Simulation summary

DFT-r2SCAN gives Al9Mo2W (No. 69) a volume per atom of 14.9 A^3/atom.

DFT-PBEsol gives FeHfInIr (No. 216) a DOS near EF (about ±0.2 eV) of 0.256 states/eV per atom and an average Fermi velocity of 2.460 10⁵ m/s.